Computed values

According to r²SCAN with a full core hole, an O atom (neighbours Ga at 1.88 Å (which has 4 O), Zn at 1.96 Å (4 O), In at 2.40 Å (6 O), In at 2.41 Å (6 O)) in underdense amorphous InGaZnO₄ of density 5.53 g/cm³ (defect-free, melt-quenched sample 3, broadened by 1 eV, energy scale aligned to the experimental peak of ZnO) (remark: such values missed their lab check; a learned potential made the glass) has an O K-edge absorption onset at a cross section of 0.25 Mb of 531.87 eV, an intensity-weighted mean energy of the O K-edge absorption (528–548 eV) of 538.34 eV, an energy position of peak 1 of 2 in the O K-edge X-ray absorption near-edge structure of 533.5 eV and an O K-edge photoabsorption peak location (no. 2 of 2) of 537.2 eV.